Calculated properties

We ran r2SCAN+rVV10 on the P21/c monoclinic phase of Hf0.5Zr0.5O2 with Ce dopants occupying 3.12% of cation sites (fully relaxed Zr16Hf15CeO64 supercell, one special quasi-random structure) (remark: not checked against measurements) and found that its ΔE relative to the polar Pca2_1 phase is -31.6 meV per formula unit. When a surface Mo atom (bonded to O and 10 Mo, and to O of the adsorbate; 1.1 Å below the adsorbate-free surface's top heavy atom; one of 3 alike) beside reacted RuO4 (split into O3Ru (on Mo) and O (on Mo)) on Mo(110), with half a layer of O in threefold hollows (2×1) (coverage 0.89 per nm²) is calculated with r2SCAN+rVV10 (remark: other products may be lower), the length of the Mo–O bond is 2.05 Å, the Mo-Mo bond length (min) is 2.62 Å, the maximum Mo–Mo bond length is 3.26 Å and the Mo(surface)-O(adsorbate) bond distance is 1.99 Å. We ran r2SCAN ΔSCF on HSE06 geometries on a Si atom (bonded to 3 O at 1.60 to 1.66 Å and 1 N at 1.69 Å; 1.1 Å into the amorphous Si3N4 from the interface) in a stack of SiO2-on-Si3N4 structure (remark: atoms' shifts narrowly missed their lab check; one small model of the interface; the frozen core made Si's shifts 12% too large in test molecules) and found that its ΔEB(Si 2p) referenced to the average line position inside the a-Si3N4 layer is 0.83 eV. When randomly located oxygen interstitial defects (O_i) in copper (Fm-3m) (c = 5.8/100 per lattice site, no phonons, direction-averaged) is calculated with LDA + Kubo-Greenwood on PBEsol geometries (remark: not checked against measurements), the residual resistivity ρ0 is 38.7 μΩ-cm and the specific residual resistivity of the defects ρ0/c is 6.7 μΩ cm per % of sites. When Hf0.5Zr0.5O2 in the centrosymmetric orthorhombic Pbcn structure with aluminum substituting for 3.12% of the cations and fluorine for 1.56% of the anions (fully relaxed Zr16Hf15AlO63F supercell, one special quasi-random structure) is calculated with HSE06 on r2SCAN+rVV10 geometries (remark: not checked against measurements), the highest occupied electronic level measured from that of the polar Pca2_1 structure, with energies lined up at the anions is -0.33 eV and the CBM relative to the polar Pca21 phase's CBM, anion-aligned is 0.09 eV. When the reaction N-H* + WF6 → N-WF5* + HF at a full inhibitor layer of acetic acid (bound by AcOH + NH2* → C2H3O2* + NH3; 4.3 per nm²) on NH2/NH-terminated amorphous Si3N4 (4.3 NH2/nm², 4.3 NH/nm²) (slab cell with a surface area of 1.16 nm²) is calculated with rev-vdW-DF2//r2SCAN+rVV10 (remark: not checked against measurements; its edge-sharing tetrahedra may be unusually reactive; one patch of a glass that a learned potential made; the slab has a lower form), the energy of the transition state with respect to the separated reactants is 0.92 eV, the activation barrier from the adsorbed state is 1.29 eV, the shift of the transition-state energy by the inhibitor, inhibited less uninhibited surface, each at its best site is 1.24 eV, the reaction energy before product desorption, relative to the separated reactants is -0.33 eV and the overall energy change of reaction from isolated reactants to isolated products is 0.11 eV. We ran r2SCAN-D4//PBE0-D3(BJ) on the gas-phase reaction Rh(C2H4)2Cp → Rh(C2H4)Cp + C2H4 (remark: not checked against measurements) and found that its enthalpy of reaction at 298 K is 180.9 kJ/mol. We ran PBE0-D3(BJ)//ωB97X-D3(BJ) on gaseous Fe(CO)3(PH3) (name: tricarbonyl(phosphine)iron) (remark: a ground state's spin is unsure) and found that its electronic energy of the singlet state with respect to the triplet state is 0.47 eV.